First-principles data

TiTaCo6 (P4/mmm), +2.4% uniaxial strain along [100]; DFT (LDA); c 6.975 angstrom; mass density 10.96 g/cc; mean nearest-neighbour (NN) spacing 2.458 angstrom; d_min(Ti–first shell) 2.445 angstrom; first-shell Ti bond distance (max.) 2.516 angstrom; average transverse strain -0.813 %
Fe2PtNi9 (P4/mmm); DFT-PBE; ΔHf -0.1 eV/atom
CrZr2N3 (I4/mmm); DFT-PBEsol; magnetic moment 0.4 Bohr magnetons per atom
Ti3SiO8 (C2/m), on the lattice of Sn3SiO8; DFT-PBE; reciprocal of the direction-averaged inverse hole effective mass 2.191 m_e
Zr3Nb2O10 (C2/m); DFT (LDA) (remark: doubtful: it includes the strain energy of another functional's geometry); ΔHf -3.5 eV/atom
trigonal selenium (P3_121); DFT-r2SCAN (remark: doubtful: it includes the strain energy of another functional's geometry); energy difference ΔE with respect to the P21/c phase -0.38 meV/atom
YNbN2S (P-6m2), +1% uniaxial strain along [0001]; DFT-PBE (remark: without LO-TO splitting); highest phonon wavenumber at q = 0 (without LO–TO splitting) 785 cm⁻¹
YInGa4Al2N8 (Pm); DFT-PBEsol; d_min(Y–first shell) 2.121 angstrom; first-shell Y bond distance (max.) 2.226 angstrom
MoRuSi (F-43m); DFT-PBE; mass density 7.642 g/cc; mean nearest-neighbour (NN) spacing 2.514 angstrom; lattice parameter along the a axis 5.805 angstrom; average distance from the Ru site to its 8 nearest neighbors 2.514 angstrom
NiFe (Pm-3m); WC (remark: doubtful: it includes the strain energy of another functional's geometry); ΔHf 0.1 eV/atom
Hf2Ti3CN4 (R3m), -1% biaxial strain in the (0001) plane; MACE-MPA-0 (machine-learned potential); ΔE vs. the undeformed cell 3.527 meV/atom; average of the two in-plane principal stresses (tension taken as positive) -5.401 GPa
BiRuO3 (R3c); SevenNet-0 (machine-learned potential) (remark: doubtful: it relaxed to a cell whose proportions differ from the given one's by over 8%; without LO-TO splitting); highest phonon wavenumber at q = 0 (without LO–TO splitting) 451 cm⁻¹